Calculated properties

Task: estimate the RPBE result for Ge at the Σ5 (001) twist grain boundary in bcc Mo (one solute atom per 0.99 nm²) (remark: the same calculation in r2SCAN missed its lab check).
Answer: energy change on moving the solute from a substitutional site in bulk Mo to the most stable segregation site -0.82 eV